Simulation summary

With r²SCAN+rVV10, we obtain for Bi₁₂GeO₂₀(110) on top of KNdTe₂(10-14) a work of separation of 0.65 J m⁻², a minimum atom–atom distance between film and substrate of 2.27 angstrom and a potential step due to the interface dipole of -0.74 eV.

Calculations on the Ni₃Si(111)/Ta₂O₅(100) interface with r²SCAN+rVV10 with HSE06 band edges (remark: this method failed a lab check: a barrier's change between two metals on one substrate) yield a Schottky barrier Φ_n of 0.71 eV and a Schottky barrier Φ_p of 3.98 eV.

Calculations on a largely disordered HfNi gate on a-Al₂O₃, with 4.5 interfacial O atoms per nm² with r2SCAN (remark: a learned potential made the glass) yield a vacuum work function of the separated metal slab of 4.233 eV.

Calculations on YB₁₂ in contact with SiGe(110) with r2SCAN yield an interfacial energy σ of 1.33 J m⁻².

Calculations on a-Ti₀.₈Si₀.₂O₂ on GaN with dielectric-dependent PBE0 (remark: a learned potential made the glass) yield a computed insulator band gap of 5.254 eV.

With r²SCAN+rVV10, we obtain for Fm-3m PaAs(100) on I4/mmm BaO2(001) a minimum atom–atom distance between film and substrate of 1.85 angstrom and a potential step due to the interface dipole of -1.05 eV.

Calculations on Sr₂TiO₄(001) on top of CdZnTe₂(001) [zincblende (100)] with r²SCAN+rVV10 yield a work of separation of 0.78 J m⁻², a minimum atom–atom distance between film and substrate of 1.90 angstrom and a potential step due to the interface dipole of -2.49 eV.

With r²SCAN+rVV10, we obtain for As₂Te₃(100) on top of BaHfN₂(001) a work of separation of 0.51 J m⁻², a minimum atom–atom distance between film and substrate of 2.04 angstrom and a potential step due to the interface dipole of 2.24 eV.

Calculations on a-B₂Ca₂O₅ on GaN with r²SCAN with hybrid band edges (remark: a learned potential made the glass) yield a band offset VBM(GaN) − VBM(B₂Ca₂O₅) of 1.241 eV.

Calculations on the interface of β-(Al0.75In0.25)2O3 with β-AlIn0.5Ga0.5O3 (substrate: β-(Al0.75In0.25)2O3(001)) with a dielectric-dependent hybrid+SOC (remark: this method failed a lab check: barrier for holes) yield a band offset VBM(β-(Al0.75In0.25)2O3) − VBM(β-AlIn0.5Ga0.5O3) of -0.309 eV.

With r²SCAN with hybrid band edges, we obtain for a-Tm₀.₉Ga₀.₁O₁.₅ on GaN (remark: a learned potential made the glass; this method failed a lab check: barrier for electrons; 4f levels left out) a band offset CBM(Tm₀.₉Ga₀.₁O₁.₅) − CBM(GaN) of 1.216 eV.

Calculations on InTe(111) on top of GaP(110) with r²SCAN+rVV10 (remark: this method failed a lab check: work of separation) yield a work of separation of 0.79 J m⁻².

With r2SCAN, we obtain for HfRh₃ in contact with ZnO(000-1) an interfacial energy σ of -0.65 J m⁻².

Calculations on Al(111) on top of B-type pentoxide-structured Nb₂O₅(111) with r²SCAN+rVV10 yield an interlayer distance at the interface of 1.44 angstrom.

Calculations on Pt(001) on SnO2(101) (rutile structure) with r²SCAN+rVV10 yield an interlayer distance at the interface of 1.60 angstrom.

Calculations on the ZnSnSb₂(110)/InSb(110) heterointerface with r²SCAN+rVV10 with dielectric-dependent hybrid r²SCAN band edges (remark: not checked against measurements) yield a band offset VBM(ZnSnSb₂) − VBM(InSb) of 0.06 eV and a band offset CBM(ZnSnSb₂) − CBM(InSb) of 0.31 eV.